| Crystal | Space group | System | Functional | Remark | ¹³⁹La isotropic hyperfine coupling constant [MHz] | Lanthanum-139 axial hyperfine parameter b (with A∥ = a + 2b) [MHz] |
|---|---|---|---|---|---|---|
| hexagonal La2O3 | P-3m1 | Zr on La's site next to interstitial O, charge 0, spin 1/2, about Cs symmetry, nucleus: La with 8 O at 2.38 to 2.98 Å, 2.98 Å from the atom with the most spin, mean of 2 alike | PBEsol on HSE06 geometries | this charge is never the stable one; the isotropic part lacks core polarization | -13.6 | -0.76 |